Computed values

compound & space group & case & theory & distance between Al and its nearest As neighbour [Å] & Al–As stretching force constant for the nearest As atom [eV/Å²] & aluminum–arsenic separation for the 2nd through 4th closest neighboring arsenic atoms [Å] & Al–As stretching force constant for the 2nd to 4th nearest As atoms [eV/Å²] & distance between Al and its nearest Ga neighbour [Å] & Al–Ga stretching force constant for the nearest Ga atom [eV/Å²] \\
\hline
zinc-blende GaAs & F-43m & interstitial Al, charge +1 & HSE06 & 2.42 & 7.2 & 2.52 & 4.8 & 2.62 & 3.9 \\